DFT results

PET-OMAD-S (machine-learned potential) predicts that WPtCuZn (#216) (remark: doubtful: the cell is unstable against strain in DFT) has an elastic constant C11 of 204.2 GPa, an elastic constant C12 of 220.7 GPa and an elastic constant C44 of 86.44 GPa. r2SCAN+D3(BJ)-ATM gives double perovskite Ba₂InTaO₆ a volume of 14.2 Å³/atom. DFT (PBEsol) predicts that Li₂NbBiO₆ (#148) (remark: without LO-TO splitting) has a highest zone-center phonon frequency of 752 cm-1. MS0 predicts that enargite-type Cu₃PS₄ has a calculated smallest direct gap of 1.611 eV.